First-principles data

Within PBEsol, tetragonal BaAgO2 (space group P4/mmm) (wavelength: 633, thickness: 200) is found to have a variation of reflectance R with polarisation at 633 nm of 30 points. cubic LiIrSb (space group F-43m) (wavelength: 633, thickness: 10) was studied in PBEsol, where its variation of reflectance R with polarisation at 633 nm equals 0 points, its average 400–700 nm optical absorption per particle volume for a small spherical nanoparticle in water equals 24.1 μm² per μm³, its average 700–1350 nm optical absorption per particle volume for a small spherical nanoparticle in water equals 4.8 μm² per μm³ and its ⟨ε2^inter⟩ (λ = 800–2500 nm) equals 22.9. tetragonal CsIr2Bi2 (space group I4/mmm) (wavelength: 633, thickness: 10) was studied in r2SCAN, where its variation of reflectance R with polarisation at 633 nm equals 14 points, its average 400–700 nm optical absorption per particle volume for a small spherical nanoparticle in water equals 14.2 μm² per μm³, its average 700–1350 nm optical absorption per particle volume for a small spherical nanoparticle in water equals 4.3 μm² per μm³ and its ⟨ε2^inter⟩ (λ = 800–2500 nm) equals 5.7. HfTa10O25 (space group P-4m2) (wavelength: 633, thickness: 10) was studied in r2SCAN, where its variation of reflectance R with polarisation at 633 nm equals 25 points, its average 400–700 nm optical absorption per particle volume for a small spherical nanoparticle in water equals 5.6 μm² per μm³, its average 700–1350 nm optical absorption per particle volume for a small spherical nanoparticle in water equals 26.5 μm² per μm³ and its ⟨ε2^inter⟩ (λ = 800–2500 nm) equals 6.6. orthorhombic CaY2Te3 (space group Immm) (wavelength: 633, thickness: 200) was studied in PBEsol, where its variation of reflectance R with polarisation at 633 nm equals 2 points. Within r2SCAN, rhombohedral NaCu2S2 (space group R3m) (wavelength: 633, thickness: 10) is found to have a variation of reflectance R with polarisation at 633 nm of 12 points. triclinic Sr2C7P (space group P-1) (wavelength: 633, thickness: 10) was studied in r2SCAN, where its variation of reflectance R with polarisation at 633 nm equals 11 points. tetragonal Li16In2S7 (space group I4/mmm) (wavelength: 633, thickness: 10) was studied in r2SCAN, where its variation of reflectance R with polarisation at 633 nm equals 28 points. CaAu2 (space group I4/mmm) (wavelength: 633, thickness: 10) was studied in PBEsol, where its variation of reflectance R with polarisation at 633 nm equals 3 points. Within PBEsol, tetragonal NaBe2As2 (space group I4/mmm) (wavelength: 633, thickness: 10) is found to have a variation of reflectance R with polarisation at 633 nm of 54 points. Within PBEsol, tetragonal silver(II) oxide (space group P4_2/mmc) (wavelength: 633, thickness: 200) is found to have a variation of reflectance R with polarisation at 633 nm of 16 points. Within PBEsol, NaSrAu2 (space group Fm-3m) (wavelength: 633, thickness: 10) is found to have a variation of reflectance R with polarisation at 633 nm of 0 points.